Computed values

Crystal	Space group	Method	Remark	Density of states within about 0.2 eV of the Fermi energy [states/eV per atom]
Ti2WAl3	P-3m1	HSE06	-	0.272
ZrAuGe₂	P4/mmm, No. 123	r2SCAN	doubtful: the k-mesh, or the interpolation on it, may be too coarse	0.395